## CH2OH on Mo(321) with 3.6 preadsorbed N(CH3)2 per nm², slab area 1.11 × 10⁻¹⁴ cm² per cell
RPBE//rev-vdW-DF2 results
remark: the same calculation in rev-vdW-DF2 missed its lab check on clean surfaces
formation energy taking CH4(g), H2O(g) and H2(g) as reference states: 2.65 eV
coverage-induced change in adsorption energy from the clean surface (positive if weaker): 1.67 eV

## CH2OH on Ir(111) with 2.9 preadsorbed PF3 per nm², slab area 1.03 × 10⁻¹⁴ cm² per cell
optB88-vdW//rev-vdW-DF2 results
remark: the same calculation in rev-vdW-DF2 missed its lab check on clean surfaces
formation energy taking CH4(g), H2O(g) and H2(g) as reference states: 0.64 eV
coverage-induced change in adsorption energy from the clean surface (positive if weaker): -0.09 eV

## Al(C2H5)2Cp adsorbed on Al-terminated NiAl(100)
optB88-vdW//rev-vdW-DF2 results
remark: the same calculation in rev-vdW-DF2 missed its lab check; an adsorbate's ring lies on the surface, and has nearly left its metal
formation energy (against Al(C2H5)2Cp(g)): -2.99 eV
formation energy relative to Al(s), CH4(g) and H2(g): 5.43 eV

## interstitial O atom in the vicinity of the a-ZrO2/a-Al2O3 interface, 1.5 Å into the amorphous Al2O3 from interface 1, bonded to 1 Al + 3 Zr at charge +2, bonded to 3 Al + 1 Zr at charge -2, Fermi level at the VBM of amorphous ZrO2, against O2 molecules
r²SCAN results
remark: one site in one model; the defect moves or rebonds away from this site; its depth differs with its charge; not checked against measurements
ΔHf (q = +2): -0.23 eV
ΔHf (q = +1): 0.47 eV

## Ga vacancy (V_Ga) near the heterojunction of pseudomorphic In0.5Ga0.5As with InP(001), 2.3 Å into the In0.5Ga0.5As from interface 1, at a site bonded to 4 As, Fermi level at the VBM of In0.5Ga0.5As, against α-Ga
HISS results
remark: one site in one model; a hybrid's energy for a metal is a doubtful reference; not checked against measurements
ΔHf (q = -2): 5.12 eV
ΔHf (q = -3): 5.83 eV

## OH adsorbed on Si-terminated IrSi(011) (b < a < c) precovered with 15.3 Si nm⁻², slab area 1.57 × 10⁻¹⁴ cm² per cell
r²SCAN+rVV10//rev-vdW-DF2 results
remark: the same calculation in rev-vdW-DF2 missed its lab check on clean surfaces; the layer is metastable
reaction energy of formation from gaseous H2O and gaseous H2: -1.64 eV
coverage-induced change in adsorption energy from the clean surface (positive if weaker): -0.22 eV

## In on Si's site near the interface of amorphous SiO2 on amorphous InGaZnO4, 0.9 Å into the amorphous SiO2 from interface 2, at a site bonded to 4 O, Fermi level at the VBM of amorphous InGaZnO4, against tetragonal In and Si
HSE06 results
remark: one site in one model; includes a wider rearrangement of the stack; not converged with the cell's size; a hybrid's energy for a metal is a doubtful reference; not checked against measurements
ΔHf (q = +1): 5.84 eV

## interstitial O near the interface of HfO2 on Ge(001), 5.9 Å into the amorphous HfO2 from interface 1, the upper (001) face of Ge against HfO2, bonded to 3 Hf + 1 O at charge 0, bonded to 3 Hf at charge -2, Fermi level at the VBM of Ge, against O2 molecules
r²SCAN results
remark: one site in one model; includes a wider rearrangement of the stack; the defect moves or rebonds away from this site; its depth differs with its charge; not checked against measurements
ΔHf (q = -2): -0.02 eV

## cyclo[C(CH2CH3)CH2CH2CHCH] adsorbed on Al/Ru-terminated RuAl(110)
RPBE//rev-vdW-DF2 results
remark: the same calculation in rev-vdW-DF2 missed its lab check
reaction energy of formation from gaseous CH4 and gaseous H2: 7.16 eV

## Zr(CH3NCH2)(N(CH3)2)3 adsorbed on Al-terminated D023-ZrAl3(110)
optB88-vdW//rev-vdW-DF2 results
remark: the same calculation in rev-vdW-DF2 missed its lab check
E_f (vs. Zr(s), CH4(g), NH3(g), H2(g)): 2.87 eV

## interstitial O near the interfaces of SiO2 on 4H-SiC(0001) and (000-1), 4.6 Å into the 4H-SiC from interface 1, the Si face, (0001), of 4H-SiC against SiO2, bonded to 1 C + 1 Si at charge 0, bonded to 3 Si at charge -2, Fermi level at the VBM of 4H-SiC, against O2 molecules
HISS results
remark: one site in one model; not checked against measurements
ΔHf (q = 0): 0.30 eV
ΔHf (q = -2): 6.94 eV

## interstitial Si near the interface of HfO2/SiO2 on Si(001), 2.2 Å into the amorphous SiO2 from interface 2, the first interface of SiO2 with HfO2, bonded to 4 O at charge +2, bonded to 2 O at charge 0, Fermi level at the VBM of Si, against Si
HISS results
remark: one site in one model; includes a wider rearrangement of the stack; the defect moves or rebonds away from this site; not converged with the cell's size; its depth differs with its charge; not checked against measurements
ΔHf (q = +2): 0.30 eV